r2SCAN run on monoclinic ZrO₂ (P2₁/c), pair made of a silicon-on-zirconium substitution and hydrogen at an interstitial site, charge state -1 (remark: such values missed their lab check, which had only other elements) finished: initial-state Zr 3d binding-energy shift from the perfect crystal (one atom 3.4 Å from the defect's centre, the lower in value of 2 sorts there) = -0.28 eV, initial-state Zr 3d binding-energy shift from the perfect crystal (one atom 3.4 Å from the defect's centre, the higher in value of 2 sorts there) = 0.01 eV, initial-state Zr 3d binding-energy shift from the perfect crystal (mean over 2 atoms 3.5 Å from the defect's centre) = -0.32 eV, initial-state Zr 3d binding-energy shift from the perfect crystal (one atom 3.6 Å from the defect's centre) = -0.33 eV